DFT results

At the r2SCAN+rVV10 level, CuZn2SbSe4 (I-42m) shows an average atomic basin volume of copper from Bader analysis of 15.5 Å^3, an average atomic basin volume of zinc from Bader analysis of 15.0 Å^3, an average atomic basin volume of antimony from Bader analysis of 28.2 Å^3 and an average atomic basin volume of selenium from Bader analysis of 30.7 Å^3. According to r²SCAN, Cd2UWO8 (Cmmm) has a m_e* (DOS) of 23 m0, an effective density of states in the conduction band at 300 K of 2.7e+21 cm⁻³, an energy of the next conduction band above the lowest one of 0.30 eV, an effective mass (holes) of 1.1 m0, a DOS effective mass m*_DOS (holes) of 3.9 m0 and a N_v at 300 K of 1.9e+20 cm⁻³. At the r²SCAN level, La4Cu3Zn (Pmm2) shows a volume-specific absorption cross-section σ_abs/V of a small sphere in H₂O (400–700 nm) of 23 μm²/μm³ and a volume-specific absorption cross-section σ_abs/V of a small sphere in H₂O (700–1350 nm) of 4.5 μm²/μm³. At the HSE06 level, KMn2Cr3Te8 (C2/m) shows a calculated band gap of 0.00 eV.